Simulation summary

GaAl2N3 (space group I-4m2, No. 119), biaxially strained by -3% in the (001) plane, cell otherwise fixed by LDA -> energy relative to the unstrained cell 29.10 meV/atom, mean in-plane stress, positive in tension -15.74 GPa
BaCdOSe (space group P63mc, No. 186), biaxial ε_∥ = +0.75%, (0001) plane by r2SCAN -> energy relative to the unstrained cell 0.861 meV/atom, mean in-plane stress, positive in tension 0.712 GPa